First-principles data

FeP2O7 in P-1
functional: r2SCAN+U
volume per atom: 13 Å³/atom

C2H3CdCl2N3S in P21/c
functional: r2SCAN+rVV10
conduction-band density-of-states effective mass: 14 m_e
electron effective density of states (Nc) at 300 K: 1.3e+21 cm⁻³
energy difference between the first and second conduction bands: 0.00 eV
effective mass of a hole (m*_h): 7.4 m_e
hole density-of-states effective mass: 6.6 m_e
valence-band effective DOS at 300 K: 4.3e+20 cm⁻³

TiV5Au2 in P-4m2
functional: r²SCAN
volume per atom: 15 Å³/atom

Rh2RuIrSe8 in P2/m
functional: r²SCAN
Drude plasma frequency: 3.14 eV
r.m.s. Fermi speed: 3.26 ×10⁵ m/s
λ × ρ_0: 17.5 ×10⁻¹⁶ Ω m²
lowest free-carrier plasma energy: 2.98 eV
maximum plasma frequency: 3.29 eV
ρλ along the most favorable axis: 15.2 ×10⁻¹⁶ Ω m²